With PET-MAD-S 1.6 (machine-learned potential), we obtain for AuCa₂Sr [Pnma, orthorhombic] a mean atomic volume of 35.0 Å³/atom.
Calculations on Cu₄Au₃AgPt₆ [P1, triclinic] with PET-OMAD-S (machine-learned potential) yield a mean atomic volume of 14.5 Å³/atom.
With DFT-r2SCAN, we obtain for Na₂KSb [Fm3̄m, cubic] a mean atomic volume of 28.7 Å³/atom.
With rev-vdW-DF2, we obtain for Po2As2Se [C2/m] a mean atomic volume of 28.0 Å³/atom.
With DFT-PBEsol, we obtain for Pt₅ScAs [P4/mmm, tetragonal] a mean atomic volume of 15.9 Å³/atom.
Calculations on TaZr₇C₄ [P3m1, trigonal] with DFT-HSE06 yield a mean atomic volume of 16.8 Å³/atom.
Calculations on InAgPdHf [F4̄3m, cubic] with r²SCAN+rVV10 yield a mean atomic volume of 17.9 Å³/atom.
Calculations on Bi₄Au₄O₄SeS₃ [Imm2, orthorhombic] with DFT-r2SCAN yield a mean atomic volume of 18.8 Å³/atom.
Calculations on Sn₃PtPd₂Sc₃ [P6̄, hexagonal] with DFT-PBEsol yield a mean atomic volume of 19.0 Å³/atom.
With DFT-r2SCAN, we obtain for Ca₄BaTe₃Se₂ [Cm, monoclinic] a mean atomic volume of 32.0 Å³/atom.
Calculations on NiIr₅ [Pm, monoclinic] with DFT-PBEsol yield a mean atomic volume of 13.6 Å³/atom.
With r²SCAN+SOC, we obtain for Zn₃S₂Te [Imm2, orthorhombic] a mean atomic volume of 22.3 Å³/atom.
With HISS, we obtain for Al₆NiCuRh₄ [C2/m, monoclinic] a mean atomic volume of 12.8 Å³/atom.
With DFT-PBEsol, we obtain for Tl₃Ti₂Ta₃ [Amm2, orthorhombic] a mean atomic volume of 18.7 Å³/atom.
With PET-MAD-S 1.6 (machine-learned potential), we obtain for Cu₂P [P4/nmm, tetragonal] a mean atomic volume of 12.7 Å³/atom.
With DFT-r2SCAN, we obtain for Cu₂AuLa [Cmcm, orthorhombic] a mean atomic volume of 19.3 Å³/atom.
With DFT-r2SCAN, we obtain for Sn₄NbTa [I422, tetragonal] a mean atomic volume of 22.4 Å³/atom.
With DFT-r2SCAN, we obtain for W₂B₃ [Imm2, orthorhombic] a mean atomic volume of 9.7 Å³/atom.
With DFT-PBEsol, we obtain for Sn₈AuPd [P2/c, monoclinic] a mean atomic volume of 24.2 Å³/atom.
Calculations on In₃AlMg₂Te₈ [C2, monoclinic] with PET-OMAD-S (machine-learned potential) yield a mean atomic volume of 33.6 Å³/atom.
With DFT-PBEsol, we obtain for BiRuO₄ [Cmcm, orthorhombic] (remark: doubtful) a mean atomic volume of 12.9 Å³/atom.
With DFT (LDA), we obtain for Li₂KSb [Pmmn, orthorhombic] a mean atomic volume of 25.2 Å³/atom.
Calculations on Zn₂Pd₁₁NiMo₂ [I4/mmm, tetragonal] with PET-OMat-S (machine-learned potential) yield a mean atomic volume of 14.8 Å³/atom.
With SevenNet-0 (machine-learned potential), we obtain for Cu₄AgCa [I4̄m2, tetragonal] a mean atomic volume of 15.4 Å³/atom.